Calculated properties

When the (011) surface of V5C2 (vanadium carbide) [#2] is calculated with r2SCAN, the surface energy σ is 3.07 J/m2.
When the (010) surface of aeschynite-type CaTa2O6 is calculated with r2SCAN, the surface energy σ is 1.10 J/m2.
When the (100) surface of La2OSe2 [P21/c] is calculated with r2SCAN+rVV10, the surface energy σ is 0.81 J/m2.
We ran r2SCAN on the (120) surface of Cu2MgSiS4 [Pmn21] and found that its surface energy σ is 0.35 J/m2.
When the (211) surface of In4Se (indium selenide) [#87] is calculated with r2SCAN+rVV10 (remark: perhaps lowered by a distortion), the surface energy σ is 0.34 J/m2.
We ran r2SCAN on the (01-13) surface of MgCd2O3 (magnesium cadmium oxide) [#164] and found that its surface energy σ is 1.00 J/m2.
We ran r2SCAN on the (10-11) surface of NiAs-type TiSb and found that its surface energy σ is 1.08 J/m2.
We ran r2SCAN+rVV10 on the (112) surface of stannite-type Cu2HgSnTe4 and found that its surface energy σ is 0.45 J/m2.
When the (11-20) surface of Hf6NiAl2 [P-62m] (no spin) is calculated with r2SCAN, the surface energy σ is 2.05 J/m2.
When the (110) surface of AuGaSe2 [I-42d] is calculated with r2SCAN+rVV10 (remark: perhaps lowered by a distortion), the surface energy σ is 0.30 J/m2.
When the (021) surface of Zr3TlO [Cmcm] is calculated with r2SCAN, the surface energy σ is 1.47 J/m2.
When the (010) surface of Cu2AlS3 (copper aluminum sulfide) [#9] is calculated with r2SCAN, the surface energy σ is 0.59 J/m2.
When the (211) surface of Sc4Co4Ge7 (scandium cobalt germanide) [#139] is calculated with r2SCAN, the surface energy σ is 1.58 J/m2.
We ran r2SCAN+rVV10 on the (001) surface of As2S3O12 [#14] and found that its surface energy σ is 0.20 J/m2.
When the (011) surface of Pr2Ga2Ge (praseodymium gallium germanide) [#71] is calculated with r2SCAN, the surface energy σ is 0.61 J/m2.
When the (12-1) surface of Ca3YTi4O12 [Pm] is calculated with r2SCAN+rVV10, the surface energy σ is 1.55 J/m2.
When the (20-21) surface of Ti6Ga2N [P-3m1] is calculated with r2SCAN, the surface energy σ is 1.85 J/m2.
When the (100) surface of Co2O3 [Pbcn] (no spin) is calculated with r2SCAN, the surface energy σ is 1.61 J/m2.
When the (001) surface of Hf3GaC [Cmcm] is calculated with r2SCAN, the surface energy σ is 2.23 J/m2.
When the (211) surface of A15 V3Si is calculated with r2SCAN, the surface energy σ is 2.49 J/m2.
When the (113) surface of RbAu3Cd5 [Cmcm] is calculated with r2SCAN, the surface energy σ is 0.51 J/m2.
When the (001) surface of Y3Ni6Zn5 [Immm] (no spin) is calculated with r2SCAN, the surface energy σ is 1.25 J/m2.
When the (111) surface of Cu2ZnSiTe3S [Cm] is calculated with r2SCAN+rVV10, the surface energy σ is 0.55 J/m2.
When the (30-1) surface of ErBO3 [C2/c] is calculated with r2SCAN+rVV10, the surface energy σ is 1.24 J/m2.